First-principles data

formula, space group, method, calculated bandgap [eV]
NaAg2TiS4, "P-42m, tetragonal", DFT (r2SCAN), 0.00
PbNiO3, "Pnma, orthorhombic", r2SCAN+U, 0.12
WMoO6, "R3, rhombohedral", hybrid DFT (HSE06), 3.56
scheelite-type NaIO4, -, hybrid DFT (HSE06), 3.86